Simulation summary

A freestanding sheet of orthorhombic WSnS4 in Pmmn (3 layers) was studied in optB86b-vdW, where its electronic DOS in a window of about ±0.2 eV centered on the Fermi energy equals 0.329 states/eV per atom.

Within DFT-PBEsol, the (110) surface plane of tetragonal TiIr8 in I4/mmm (11.5 Å film) is found to have an electronic DOS in a window of about ±0.2 eV centered on the Fermi energy of 1.214 states/eV per atom.

The (11-20) surface plane of rhombohedral V2IrC in R3m (7.1 Å film) was studied in HSEsol, where its electronic DOS in a window of about ±0.2 eV centered on the Fermi energy equals 0.546 states/eV per atom.

orthorhombic WNi2 in Immm was studied in DFT-PBEsol, where its electronic DOS in a window of about ±0.2 eV centered on the Fermi energy equals 0.600 states/eV per atom, its average electron speed at the Fermi level equals 4.153 10⁵ m/s, its Voigt–Reuss–Hill shear modulus equals 115.5 GPa, its Young's modulus (Voigt–Reuss–Hill average) equals 304.6 GPa, its Poisson's ratio (Hill) equals 0.318 and its aggregate compressional wave velocity V_P equals 5.587 km/s.

cubic CaYAuSn in F-43m was studied in mBEEF, where its electronic DOS in a window of about ±0.2 eV centered on the Fermi energy equals 0.365 states/eV per atom and its average electron speed at the Fermi level equals 5.285 10⁵ m/s.

The (100) surface plane of tetragonal YCu4Zn2 in I4/mmm (6.4 Å film) was studied in DFT-r2SCAN, where its electronic DOS in a window of about ±0.2 eV centered on the Fermi energy equals 0.428 states/eV per atom.

The (110) surface plane of tetragonal MoRu3Al2 in P4/mmm (4.2 Å film) was studied in DFT-r2SCAN, where its electronic DOS in a window of about ±0.2 eV centered on the Fermi energy equals 1.005 states/eV per atom.

The (0001) surface of Sr2PtSn6 in P-3m1 (6.0 Å film) was studied in DFT-r2SCAN (remark: doubtful), where its electronic DOS in a window of about ±0.2 eV centered on the Fermi energy equals 0.625 states/eV per atom.

Within optPBE-vdW, the (0001) surface of TaSn2 in P6222 (7.4 Å film) is found to have an electronic DOS in a window of about ±0.2 eV centered on the Fermi energy of 1.141 states/eV per atom.

A (001)-cut slab of TiZnBi (about 14 Å thick ({001} on the underlying tetragonal axes), with Sn for the outermost Bi) was studied in HSE03+SOC, where its electronic DOS in a window of about ±0.2 eV centered on the Fermi energy equals 0.290 states/eV per atom.

Within DFT-HSE06, the (100) surface plane of tetragonal Hf2RuGe2 in P4/mbm (12.8 Å film) is found to have an electronic DOS in a window of about ±0.2 eV centered on the Fermi energy of 0.417 states/eV per atom.

The (001) surface of NiBiSe in P213 (9.2 Å film) was studied in DFT-r2SCAN, where its electronic DOS in a window of about ±0.2 eV centered on the Fermi energy equals 0.513 states/eV per atom.